Simulation summary

HSE06 on r2SCAN geometries predicts that a Zn atom (bonded to 4 O; 2.38 Å from the defect) at interstitial H (charge +1; as a hydroxyl; nearest metals Ga at 2.4 Å, Zn at 2.4 Å, Zn at 2.6 Å, Zn at 2.9 Å and Zn at 3.2 Å) in a-InGaZnO$_{4}$ (cooling rate 270 K/ps) (remark: such values missed their lab check; a learned potential made the glass) has a QCC C_Q for Zn-67 of -21.3 MHz.